formula; space group; system; theory; remark; result
zinc-blende Si₀.₅Ge₀.₅; -; Y_Si, atomically ordered alloy, global-minimum geometry for each charge state q; r2SCAN; not checked against measurements; "(+1/0) defect level above the top of the valence band 0.05 eV; pressure coefficient of the energy separation from the VBM up to the (+1/0) level 21 meV/GPa; pressure derivative of the (+1/0) level depth below the conduction-band minimum -39 meV/GPa"
monoclinic hafnium(IV) oxide; No. 14; Na_Hf, net spin moment: 1 μB for charge -2, 0 μB for charge -3; HSE06; one charge is never the lowest (negative U); "(-2/-3) defect level above the top of the valence band 1.38 eV; (-2/-3) defect level below the bottom of the conduction band 4.34 eV"
beta-trisilicon tetranitride; No. 176; Al_Si, lowest formation energy configuration for each q; r2SCAN; not checked against measurements; "(0/-1) defect level above the top of the valence band 0.18 eV; pressure coefficient of the energy separation from the VBM up to the (0/-1) level 0 meV/GPa; pressure derivative of the (0/-1) level depth below the conduction-band minimum 15 meV/GPa"
Sb-doped puckered SnSe monolayer, Sb on the Sn sublattice, free-standing; -; -; HSE06; "one charge is never the lowest in HSE06 (negative U); such values missed their lab check"; "(+1/0) defect level above the top of the valence band 1.18 eV; (+1/0) defect level below the bottom of the conduction band 0.42 eV; CTL (+1/0) w.r.t. vacuum -3.59 eV; (0/-1) defect level above the top of the valence band 0.87 eV; (0/-1) defect level below the bottom of the conduction band 0.73 eV; CTL (0/-1) w.r.t. vacuum -3.91 eV"